## SrLa₅Se₆ (C2/m, #12)
r²SCAN+rVV10 results
shear modulus: 35.9 GPa
Young modulus: 92.2 GPa
Poisson coefficient: 0.28
calculated density: 6.13 g/cm³
K: 70.6 GPa
A^U: 2.7

## Y₃IrPt₂Zn₃ (P-62m, #189)
r2SCAN meta-GGA results
shear modulus: 35.6 GPa
Young modulus: 96.5 GPa
Poisson coefficient: 0.36
calculated density: 9.96 g/cm³
K: 113 GPa
A^U: 0.22

## SrCaGaGeN (P21/m)
r2SCAN meta-GGA results
shear modulus: 38.2 GPa
Young modulus: 93.7 GPa
Poisson coefficient: 0.23
calculated density: 4.33 g/cm³
K: 54.7 GPa
A^U: 0.51

## wurtzite-derived ZnSiN₂
r2SCAN meta-GGA results
shear modulus: 127 GPa
Young modulus: 318 GPa
Poisson coefficient: 0.25
calculated density: 4.91 g/cm³
K: 214 GPa
A^U: 0.15